Calculated properties

formula	symmetry	theory	result
Sc2Pd7Au3 intermetallic	Fmmm	r2SCAN meta-GGA	Sc 3d partial density of states at the Fermi level per eV per Sc atom 0.32; Pd 4d partial density of states at the Fermi level per eV per Pd atom 0.18; Au 5d partial density of states at the Fermi level per eV per Au atom 0.11
SrYRh2 intermetallic	P4/mmm	r2SCAN meta-GGA	Sr 4d partial density of states at the Fermi level per eV per Sr atom 0.31; Y 4d partial density of states at the Fermi level per eV per Y atom 0.31; Rh 4d partial density of states at the Fermi level per eV per Rh atom 0.31
Sc2NbZn intermetallic	P4/mmm	r2SCAN meta-GGA	Sc 3d partial density of states at the Fermi level per eV per Sc atom 0.74; Nb 4d partial density of states at the Fermi level per eV per Nb atom 0.96; Zn 3d partial density of states at the Fermi level per eV per Zn atom 0.010
SrCaAl intermetallic	Pnma	r2SCAN meta-GGA	Sr 4d partial density of states at the Fermi level per eV per Sr atom 0.51; Ca 3d partial density of states at the Fermi level per eV per Ca atom 0.41; Al 3p partial density of states at the Fermi level per eV per Al atom 1.15
hafnium zinc carbide (Hf2ZnC)	R3m	r2SCAN meta-GGA	Hf 5d partial density of states at the Fermi level per eV per Hf atom 0.95; Zn 3d partial density of states at the Fermi level per eV per Zn atom 0.018; C 2p partial density of states at the Fermi level per eV per C atom 0.15
Nb5IrPt4 intermetallic	P4/mmm	r2SCAN meta-GGA	Nb 4d partial density of states at the Fermi level per eV per Nb atom 0.79; Ir 5d partial density of states at the Fermi level per eV per Ir atom 0.31; Pt 5d partial density of states at the Fermi level per eV per Pt atom 0.27
LaCuZn3 intermetallic	P63/mmc	r2SCAN meta-GGA	La 5d partial density of states at the Fermi level per eV per La atom 1.12; La 4f partial density of states at the Fermi level per eV per La atom 0.095; Cu 3d partial density of states at the Fermi level per eV per Cu atom 0.093; Zn 3d partial density of states at the Fermi level per eV per Zn atom 0.009
Ba2CuGa5 intermetallic	Cmcm	r2SCAN meta-GGA	Ba 5d partial density of states at the Fermi level per eV per Ba atom 0.41; Cu 3d partial density of states at the Fermi level per eV per Cu atom 0.066; Ga 4s partial density of states at the Fermi level per eV per Ga atom 0.028; Ga 4p partial density of states at the Fermi level per eV per Ga atom 0.38
Pd4BBi	C2/c	r2SCAN meta-GGA	Pd 4d partial density of states at the Fermi level per eV per Pd atom 0.20; B 2p partial density of states at the Fermi level per eV per B atom 0.23; Bi 6s partial density of states at the Fermi level per eV per Bi atom 0.066; Bi 6p partial density of states at the Fermi level per eV per Bi atom 0.39
calcium lanthanum yttrium sulfide (CaLaY2S4)	P2/m	r2SCAN meta-GGA	Ca 3d partial density of states at the Fermi level per eV per Ca atom 0.25; La 5d partial density of states at the Fermi level per eV per La atom 0.76; La 4f partial density of states at the Fermi level per eV per La atom 0.21; Y 4d partial density of states at the Fermi level per eV per Y atom 0.78; S 3p partial density of states at the Fermi level per eV per S atom 0.062
barium silver zinc antimonide (BaAgZnSb2)	I-4m2	r²SCAN+rVV10	Ba 5d partial density of states at the Fermi level per eV per Ba atom 0.23; Ag 4d partial density of states at the Fermi level per eV per Ag atom 0.10; Zn 3d partial density of states at the Fermi level per eV per Zn atom 0.011; Sb 5s partial density of states at the Fermi level per eV per Sb atom 0.019; Sb 5p partial density of states at the Fermi level per eV per Sb atom 0.59
ordered Hf0.5Ti0.5Mo2	F-43m	r2SCAN meta-GGA	Hf 5d partial density of states at the Fermi level per eV per Hf atom 0.38; Ti 3d partial density of states at the Fermi level per eV per Ti atom 0.59; Mo 4d partial density of states at the Fermi level per eV per Mo atom 0.40
barium yttrium palladium oxide (Ba3YPd2O9)	P-3m1	r2SCAN meta-GGA	Ba 5d partial density of states at the Fermi level per eV per Ba atom 0.086; Y 4d partial density of states at the Fermi level per eV per Y atom 0.039; Pd 4d partial density of states at the Fermi level per eV per Pd atom 1.17; O 2p partial density of states at the Fermi level per eV per O atom 0.59
Sc2Hf3Co2	C2/m	r2SCAN meta-GGA	Sc 3d partial density of states at the Fermi level per eV per Sc atom 0.81; Hf 5d partial density of states at the Fermi level per eV per Hf atom 0.51; Co 3d partial density of states at the Fermi level per eV per Co atom 0.25
Mg2Ru5SiB2	P4/mbm	r2SCAN meta-GGA	Ru 4d partial density of states at the Fermi level per eV per Ru atom 1.12; Si 3p partial density of states at the Fermi level per eV per Si atom 0.22; B 2p partial density of states at the Fermi level per eV per B atom 0.18
lithium zinc niobium oxide (Li3ZnNb4O12)	P1	r2SCAN meta-GGA	Zn 3d partial density of states at the Fermi level per eV per Zn atom 0.005; Nb 4d partial density of states at the Fermi level per eV per Nb atom 1.19; O 2p partial density of states at the Fermi level per eV per O atom 0.047
yttrium copper phosphide (YCuP2)	P4/nmm	r2SCAN meta-GGA	Y 4d partial density of states at the Fermi level per eV per Y atom 0.15; Cu 3d partial density of states at the Fermi level per eV per Cu atom 0.11; P 3p partial density of states at the Fermi level per eV per P atom 0.26
Ti2PdCu3 intermetallic	C2/c	r2SCAN meta-GGA	Ti 3d partial density of states at the Fermi level per eV per Ti atom 1.53; Pd 4d partial density of states at the Fermi level per eV per Pd atom 0.24; Cu 3d partial density of states at the Fermi level per eV per Cu atom 0.13
Sc6GeSe2S3	C2/m	r2SCAN meta-GGA	Sc 3d partial density of states at the Fermi level per eV per Sc atom 0.75; Ge 4s partial density of states at the Fermi level per eV per Ge atom 0.003; Ge 4p partial density of states at the Fermi level per eV per Ge atom 0.10; Se 4p partial density of states at the Fermi level per eV per Se atom 0.067; S 3p partial density of states at the Fermi level per eV per S atom 0.043
sodium cadmium palladium oxide (Na3Cd2PdO6)	C2/m	r2SCAN meta-GGA	Cd 4d partial density of states at the Fermi level per eV per Cd atom 0.21; Pd 4d partial density of states at the Fermi level per eV per Pd atom 0.81; O 2p partial density of states at the Fermi level per eV per O atom 0.87
Hf3Pt12In	P4/mmm	r2SCAN meta-GGA	Hf 5d partial density of states at the Fermi level per eV per Hf atom 0.061; Pt 5d partial density of states at the Fermi level per eV per Pt atom 0.34; In 5s partial density of states at the Fermi level per eV per In atom 0.021; In 5p partial density of states at the Fermi level per eV per In atom 0.066
iridium germanide (Ir3Ge4)	C2/m	r2SCAN meta-GGA	Ir 5d partial density of states at the Fermi level per eV per Ir atom 0.44; Ge 4s partial density of states at the Fermi level per eV per Ge atom 0.039; Ge 4p partial density of states at the Fermi level per eV per Ge atom 0.34
La5Zn2Al	I4/mcm	r2SCAN meta-GGA	La 5d partial density of states at the Fermi level per eV per La atom 1.09; La 4f partial density of states at the Fermi level per eV per La atom 0.13; Zn 3d partial density of states at the Fermi level per eV per Zn atom 0.014; Al 3p partial density of states at the Fermi level per eV per Al atom 0.69
hafnium antimonide (Hf5Sb9)	P4/n	r2SCAN meta-GGA	Hf 5d partial density of states at the Fermi level per eV per Hf atom 0.48; Sb 5s partial density of states at the Fermi level per eV per Sb atom 0.021; Sb 5p partial density of states at the Fermi level per eV per Sb atom 0.23
Fe2Pd3Pt3 intermetallic	Pmmm	r2SCAN meta-GGA	Fe 3d partial density of states at the Fermi level per eV per Fe atom 0.55; Pd 4d partial density of states at the Fermi level per eV per Pd atom 0.53; Pt 5d partial density of states at the Fermi level per eV per Pt atom 0.54
Sr4Ca2Bi5 intermetallic	Ibam	r²SCAN+rVV10	Sr 4d partial density of states at the Fermi level per eV per Sr atom 0.19; Ca 3d partial density of states at the Fermi level per eV per Ca atom 0.14; Bi 6s partial density of states at the Fermi level per eV per Bi atom 0.009; Bi 6p partial density of states at the Fermi level per eV per Bi atom 0.51
PaSc2Co2	Immm	r2SCAN meta-GGA	Pa 6d partial density of states at the Fermi level per eV per Pa atom 0.77; Pa 5f partial density of states at the Fermi level per eV per Pa atom 0.57; Sc 3d partial density of states at the Fermi level per eV per Sc atom 0.80; Co 3d partial density of states at the Fermi level per eV per Co atom 0.55
nickel antimonide (Ni6Sb)	R-3m	r2SCAN meta-GGA	Ni 3d partial density of states at the Fermi level per eV per Ni atom 0.87; Sb 5s partial density of states at the Fermi level per eV per Sb atom 0.058; Sb 5p partial density of states at the Fermi level per eV per Sb atom 0.17
NbRh2Cu intermetallic	P4/mmm	r2SCAN meta-GGA	Nb 4d partial density of states at the Fermi level per eV per Nb atom 0.42; Rh 4d partial density of states at the Fermi level per eV per Rh atom 0.13; Cu 3d partial density of states at the Fermi level per eV per Cu atom 0.062
HfMn intermetallic	Pm-3m	r2SCAN meta-GGA	Hf 5d partial density of states at the Fermi level per eV per Hf atom 0.98; Mn 3d partial density of states at the Fermi level per eV per Mn atom 1.63
scandium zirconium tin carbide (Sc2Zr4Sn3C3)	C2/c	r2SCAN meta-GGA	Sc 3d partial density of states at the Fermi level per eV per Sc atom 0.40; Zr 4d partial density of states at the Fermi level per eV per Zr atom 0.54; Sn 5s partial density of states at the Fermi level per eV per Sn atom 0.021; Sn 5p partial density of states at the Fermi level per eV per Sn atom 0.20; C 2p partial density of states at the Fermi level per eV per C atom 0.049
hafnium zirconium nitride (Hf4Zr3N8)	C2/m	r2SCAN meta-GGA	Hf 5d partial density of states at the Fermi level per eV per Hf atom 0.26; Zr 4d partial density of states at the Fermi level per eV per Zr atom 0.43; N 2p partial density of states at the Fermi level per eV per N atom 0.079